Simulation summary

Compound & Symmetry & Theory & Shear modulus [GPa] & Young's modulus [GPa] & Poisson ratio & Density [g/cm³] & Hydrostatic bulk modulus [GPa] & Universal anisotropy index \\
\hline
CoP2O7 & P-1 & r²SCAN+U & 25.3 & 58.3 & 0.15 & 2.93 & 24.2 & 2.8 \\
CuSrZn$_3$ & Cmcm, orthorhombic & r²SCAN & 18.7 & 50.9 & 0.36 & 5.94 & 59.1 & 1.8 \\
Al$_2$CuMnRh$_4$ & P4/mmm, tetragonal & r²SCAN & 95.1 & 247 & 0.30 & 9.16 & 205 & 0.59 \\
InIrRuY$_2$ & Imm2, orthorhombic & r²SCAN & 36.9 & 100 & 0.35 & 9.04 & 113 & 0.90 \\